DFT results

[r2SCAN ΔSCF on r2SCAN+rVV10 geometries] Ge(100)-(2×1), with one OH and one H on each dimer, and every OH on the same side of the row, O atom (in C5H2F6O2; bonded to C, and to Ge of the surface; accepting an H bond from O) of reacted hexafluoroacetylacetone (enol) (turned into C5H3F6O3 (with OH from the slab, on Ge)), coverage 0.78 per nm² (remark: its lab check passed, but had no case like this; other products may be lower): BE(O 1s) relative to E_vac of the surface prior to adsorption (single-line experimental calibration) = 536.31 eV
[r2SCAN ΔSCF on r2SCAN+rVV10 geometries] dried amorphous SiO2 substrate with exposed, strained silicon sites and 1.4 × 10¹⁴ free OH groups per cm², O atom (bonded to C and Si; accepting an H bond from O; one of 3 alike) of intact adsorbed (3-aminopropyl)triethoxysilane, coverage 0.69 per nm² (remark: its lab check passed, but had no case like this; one small patch, and a learned potential made the glass; the surface is metastable, as it has a lower form): BE(O 1s) relative to E_vac of the surface prior to adsorption (single-line experimental calibration) = 538.19 eV, O 1s relative binding energy (substrate line set to zero) = 0.02 eV, initial-state O 1s chemical shift referenced to the substrate signal = 0.27 eV, O 1s core-level shift from the substrate line (final-state part only) = -0.25 eV
[r2SCAN ΔSCF on r2SCAN+rVV10 geometries] fluorinated monoclinic HfO2(-111), with 18.3 F per nm², O atom (bonded to H and O, and to Hf of the surface; donating an H bond to F) of intact adsorbed H2O2, coverage 0.76 per nm² (remark: its lab check passed, but had no case like this; the surface is metastable, as it has a lower form; a bond of the surface opens; less sure, as electrons probably drifted into a level that the hole pulls down): BE(O 1s) relative to E_vac of the surface prior to adsorption (single-line experimental calibration) = 541.52 eV, O 1s relative binding energy (substrate line set to zero) = 3.68 eV, O 1s core-level shift from the substrate line (final-state part only) = 1.42 eV
[HSE06 ΔSCF on r2SCAN+rVV10 geometries] Al2O3 (amorphous, 7.2 surface OH per nm²), O atom (bonded to C and Si; accepting an H bond from O) of intact adsorbed SiPh(OMe)3, coverage 0.45 per nm² (remark: its lab check passed, but had no case like this; one small patch, and a learned potential made the glass; the surface is metastable, as it has a lower form): BE(O 1s) relative to E_vac of the surface prior to adsorption (single-line experimental calibration) = 538.21 eV, O 1s relative binding energy (substrate line set to zero) = 2.22 eV
[r2SCAN ΔSCF on r2SCAN+rVV10 geometries] (0001) face of GaN with three quarters of its outermost gallium atoms bound to OH and the remainder to H2O, surface O atom (bonded to H and Ga, and to Zn of the adsorbate; donating an H bond to O; level with the adsorbate-free surface's top heavy atom; one of 3 alike) beside the adsorbed product of the step O-H* + ZnEt2 → O-ZnEt* + C2H6, coverage 0.95 per nm² (remark: its lab check passed, but had no case like this; the slab has an unscreened polarization field; the surface is metastable, as it has a lower form; the slab's own field lowers the top's lines by roughly 0.2 eV against the substrate's; the product may have lower forms): BE(O 1s) relative to E_vac of the surface prior to adsorption (single-line experimental calibration) = 536.29 eV
[HSE06 ΔSCF on r2SCAN+rVV10 geometries] TiO2(101) (anatase, clean surface), O atom (bonded to Ru, and to Ti of the surface; one of 2 alike) of intact adsorbed RuO4, coverage 0.86 per nm² (remark: its lab check passed, but had no case like this; less sure, as electrons probably drifted into a level that the hole pulls down): BE(O 1s) relative to E_vac of the surface prior to adsorption (single-line experimental calibration) = 538.25 eV, O 1s relative binding energy (substrate line set to zero) = 2.61 eV
[RPBE ΔSCF on r2SCAN+rVV10 geometries] pristine silver (111) substrate, O atom (in ClMoO2; bonded to Mo, and to Ag of the surface) of the adsorbed product of the step MoO2Cl2 → MoO2Cl* + Cl*, coverage 0.87 per nm² (remark: its lab check passed, but had no case like this; the product may have lower forms): O 1s BE (vs. E_F, one-point calibration to experiment) = 530.01 eV
[HSE06 ΔSCF on r2SCAN+rVV10 geometries] surface-hydroxylated m-ZrO2(001) (7.5 OH_br/nm²), surface O atom (bonded to H and 2 Zr; accepting an H bond from O, donating an H bond to O; 0.2 Å below the adsorbate-free surface's top heavy atom) beside reacted acetylacetone (enol) (split into C5H7O2 (on Zr) and H (on O)), coverage 0.93 per nm² (remark: its lab check passed, but had no case like this; other products may be lower): BE(O 1s) relative to E_vac of the surface prior to adsorption (single-line experimental calibration) = 536.08 eV, O 1s relative binding energy (substrate line set to zero) = 1.03 eV
[r2SCAN ΔSCF on r2SCAN+rVV10 geometries] pristine Cu2O (111) facet, surface O atom (bonded to N of the adsorbate; 2.6 Å above the adsorbate-free surface's top heavy atom) beside reacted NF3 (split into NO (with O from the slab, with no bond to the surface) and 3 × F (on Cu)), coverage 0.81 per nm² (remark: its lab check passed, but had no case like this; another termination may be more stable; the surface is metastable, as it has a lower form; includes a rearrangement of the slab; other products may be lower; less sure, as electrons probably drifted into a level that the hole pulls down; functionals disagree widely): BE(O 1s) relative to E_vac of the surface prior to adsorption (single-line experimental calibration) = 539.84 eV, O 1s relative binding energy (substrate line set to zero) = 4.11 eV, O 1s core-level shift from the substrate line (final-state part only) = -0.79 eV
[PBEsol ΔSCF on r2SCAN+rVV10 geometries] clean (0001) surface of hexagonal La2O3, O atom (bonded to Mo, and to La of the surface; one of 2 alike) of intact adsorbed MoO2Cl2, coverage 0.83 per nm² (remark: its lab check passed, but had no case like this; a little less sure, as it converged slowly): BE(O 1s) relative to E_vac of the surface prior to adsorption (single-line experimental calibration) = 535.49 eV
[PBEsol ΔSCF on r2SCAN+rVV10 geometries] bare (010) β-Ga2O3, surface O atom (bonded to 2 Ga, and to W of the adsorbate; 0.2 Å below the adsorbate-free surface's top heavy atom) beside reacted WF6 (split into F5W (on Ga and O) and F (on Ga)), coverage 0.73 per nm² (remark: its lab check passed, but had no case like this; the surface is metastable, as it has a lower form; other products may be lower): BE(O 1s) relative to E_vac of the surface prior to adsorption (single-line experimental calibration) = 537.14 eV, O 1s relative binding energy (substrate line set to zero) = 0.72 eV
[RPBE ΔSCF on r2SCAN+rVV10 geometries] pristine TiN (100) facet, O atom (in C4H10AlO; bonded to C and Al, and to Ti of the surface) of the adsorbed product of the step AlMe2(OiPr) → AlMe(OiPr)* + Me*, coverage 0.86 per nm² (remark: its lab check passed, but had no case like this; the program warned about the relaxation's electronic state; the product may have lower forms; the hole is probably overscreened in this small cell): O 1s BE (vs. E_F, one-point calibration to experiment) = 532.38 eV